DFT results

Mg2IrCu3 (R-3m) was studied in WC, where its density of states within about 0.2 eV of the Fermi level equals 0.427 states/eV per atom.

Within AK13, Ca2CdO3 (No. 164) (same cell size and shape as Ca2MgO3) is found to have a mean electronic relative permittivity of 3.781, a long-wavelength refractive index (mean over directions) of 1.944 and a birefringence (extraordinary less ordinary index) of -0.012.

CrGa2S4 (No. 164) (+0.75% biaxial strain parallel to (0001)) was studied in r2SCAN+rVV10, where its density of states within about 0.2 eV of the Fermi level equals 0.525 states/eV per atom, its spin polarisation near the Fermi level equals 76.34 %, its largest spin moment on one atom equals 3.509 μB, its energy relative to the unstrained cell equals 0.881 meV/atom and its mean in-plane stress, positive in tension equals 0.947 GPa.

MgCu2SnSe4 (No. 82) (strained +3% in shear between [110] and [001]) was studied in SevenNet-0 (machine-learned potential), where its energy relative to the unstrained cell equals 1.322 meV/atom and its shear stress equals 0.580 GPa.

Ti3VC2P2 (No. 156) was studied in r2SCAN meta-GGA, where its density of states within about 0.2 eV of the Fermi level equals 0.456 states/eV per atom.

Within r2SCAN meta-GGA, Ca2YS3 (No. 164) is found to have a lattice constant a of 3.961 Å, a lattice constant c of 9.813 Å, a density of 3.303 g/cm³ and a mean distance to the nearest neighbour of 2.801 Å.

Within DFT (PBEsol), InAl2AsSb2 (No. 156) is found to have a bulk modulus of 53 GPa.

Cu2ZrP2 (P-3m1) was studied in DFT (PBEsol), where its lowest optical phonon at the zone centre (negative if imaginary) equals 110.2 cm⁻¹.

Within DFT (PBEsol), SrCa2NP (No. 123) (remark: without LO-TO splitting) is found to have a top optical phonon of 348 cm-1.

Ti2Nb (No. 63) was studied in DFT (PBEsol) (remark: without LO-TO splitting), where its top optical phonon equals 244 cm-1.

Zr3Te5Se (R3) was studied in vdW-DF-cx, where its theoretical band gap equals 0.00 eV.

Pt2Mo-type VNi2 (No. 71) (+3% [001] uniaxial strain) was studied in r2SCAN+rVV10, where its theoretical band gap equals 0.00 eV.